First-principles data

At the vdW-DF-cx level, PtHfO4 [Cmmm, no. 65] (initial space group Cmmm) (remark: doubtful: it includes the strain energy of another functional's geometry) shows a relative energy vs. the I41md polymorph of -23.47 meV per atom.